Computed values

At the r2SCAN level, orthorhombic Pd-Pt-Ga compound Pd2PtGa in Fmmm shows a Pd–Ga nearest-neighbor distance of 2.52 Å and a Pt–Ga nearest-neighbor distance of 2.53 Å.
According to r²SCAN+U, Sr2FeZrO6 in Fm-3m has an atomic volume of 12.7 A^3/atom.
At the r²SCAN+U+rVV10 level, trigonal sodium thallium manganese chloride NaTl3Mn2Cl9 in P-3m1 shows a saturation magnetization of 0.28 T and a Fermi-level spin polarization of 100 %.
At the r²SCAN+U shifted to the HSE06 gap level, monoclinic Zn2NiTeO6 in C2/c shows a calculated E_onset − Eg of 0.91 eV, a direct absorption onset at α = 10 μm⁻¹ of 4.35 eV, an α at 589 nm (direct transitions only) of 0.00 per μm and a η_max of an ideal 0.5 μm thick solar cell (direct transitions only) of 3.4 %.
At the GW (G₀W₀@r²SCAN) level, GeSiSe3 in C2/m shows a calculated electronic band gap of 1.92 eV.
At the r2SCAN level, Hf2ZrFe4Si4 in Immm shows a K0 of 154 GPa.
According to r2SCAN, Sc6Ni2Cu in Immm has a ħω_p of 1.53 eV, an RMS Fermi velocity of 1.22 ×10⁵ m/s, a bulk resistivity × electron mean free path of 29.4 ×10⁻¹⁶ Ω m², a smallest principal plasma frequency of 1.43 eV, a largest principal value of ωp of 1.59 eV and a ρλ product along the best axis of 26.9 ×10⁻¹⁶ Ω m².
According to r²SCAN+rVV10, tetragonal lanthanum yttrium antimonide LaYSb in I4/mmm has an absorption cross section per unit volume of a small sphere in water from 400 to 700 nm of 15 μm²/μm³ and an absorption cross section per unit volume of a small sphere in water from 700 to 1350 nm of 9.0 μm²/μm³.
At the r2SCAN level, orthorhombic Ba-Sr-Sn compound Ba3SrSn12 in Pmm2 shows a formation energy per atom of -0.46 eV per atom.
At the r2SCAN level, monoclinic DyTaO4 (dysprosium tantalate) in C2/c shows an elastic constant C11 of 296 GPa, an elastic constant C12 of 87.8 GPa, an elastic constant C13 of 155 GPa, an elastic constant C22 of 252 GPa, an elastic constant C23 of 102 GPa and an elastic constant C33 of 303 GPa.
At the r2SCAN level, orthorhombic yttrium zirconium fluoride YZr2F11 in Ibam shows an electric field gradient Vzz at Y of 6.01 ×10²¹ V/m², a η of the EFG at Y of 0.23, an electric field gradient Vzz at Zr of -6.43 ×10²¹ V/m², a η of the EFG at Zr of 0.40, a size of the Zr NMR quadrupolar coupling CQ of 27.3 MHz and a frequency of the uppermost Zr NQR line of 7.97 MHz.
According to r2SCAN, cubic magnesium rhodium arsenide Mg4Rh7As6 in Im-3m has a ħω_p of 2.50 eV, an RMS Fermi velocity of 3.29 ×10⁵ m/s and a bulk resistivity × electron mean free path of 28.3 ×10⁻¹⁶ Ω m².
At the HSE06 level, monoclinic MnTe (manganese telluride) in P2_1/m shows a calculated minimum direct band gap of 1.47 eV and a calculated Eg (with SOC) of 1.29 eV. When MnTe (NiAs type, P63/mmc) is measured, the smallest direct gap is 1.3 eV (approximate). When MnTe (hexagonal, P63/mmc) is measured, the optical gap is 1.25 eV (300 K, optical absorption and reflection).
According to r2SCAN, tetragonal Y-Co-Au compound Y4CoAu3 in P4/mmm has a colour parameter L* of 68, a redness (a*) of 5, a yellowness (b*) of 4 and a chroma (C*ab) of 6.
According to r²SCAN+rVV10 shifted to the HSE06 gap, tetragonal calcium bismuth sulfide Ca4Bi2S in I4/mmm has a calculated E_onset − Eg of 0.23 eV, a direct absorption onset at α = 10 μm⁻¹ of 1.68 eV, an α at 589 nm (direct transitions only) of 23 per μm and a η_max of an ideal 0.5 μm thick solar cell (direct transitions only) of 27.8 %.
At the r2SCAN level, orthorhombic vanadium molybdenum boride VMo2B4 in Immm shows an average QTAIM charge of V of 1.33 e, an average QTAIM charge of Mo of 0.71 e and an average QTAIM charge of B of -0.69 e.
At the r2SCAN level, SnP4O11 in P-1 shows an average Bader volume of Sn of 23.7 Å3, an average Bader volume of P of 3.0 Å3 and an average Bader volume of O of 17.1 Å3.
According to r2SCAN, monoclinic Ba-Ir-In compound Ba6IrIn2 in P2_1/c has a magnetic moment per atom of 0.33 Bohr magnetons per atom.
According to r²SCAN+rVV10 shifted to the HSE06 gap, tetragonal silver aluminum selenide AgAl5Se8 in P-42m has a long-wavelength refractive index of 2.39, an optical permittivity ε_opt of 5.73, an index of refraction n for 589 nm light of 2.53, a Δn(λ → ∞) of 0.030, a 589 nm birefringence of 0.033 and a direct absorption onset at α = 1 μm⁻¹ of 2.68 eV.
At the r²SCAN+rVV10 level, orthorhombic barium copper neptunium sulfide Ba2CuNpS5 in Cmc2_1 shows a conduction-band density-of-states effective mass of 8.1 mₑ, a conduction band effective density of states Nc at 300 K of 5.7e+20 per cm³, an E(next same-spin CB) − E(lowest CB) of 0.00 eV, a hole mass of 3.0 mₑ, a valence-band density-of-states effective mass of 5.5 mₑ and a Nv at 300 K of 3.2e+20 per cm³.
At the r²SCAN+rVV10 level, triclinic BaBS3 in P1 shows a formation energy per atom of -1.24 eV per atom.
According to r2SCAN, tetragonal iron nickel phosphide FeNiP in P4/nmm has a resistivity × MFP, worst axis of 31.8 ×10⁻¹⁶ Ω m² and a spin polarization P of the electric current of 18 %.
According to r2SCAN, orthorhombic Y-Pt-In compound Y3Pt4In4 in Immm has an average Bader volume of Y of 15.7 Å3, an average Bader volume of Pt of 27.7 Å3 and an average Bader volume of In of 20.2 Å3.
According to r2SCAN, orthorhombic Sr-Mg-Ga compound SrMg4Ga2 in Cmmm has a reflectivity for light of wavelength 450 nm of 64 %, a reflectivity for light of wavelength 550 nm of 66 %, a reflectivity for light of wavelength 633 nm of 67 % and a reflectivity for light of wavelength 650 nm of 66 %.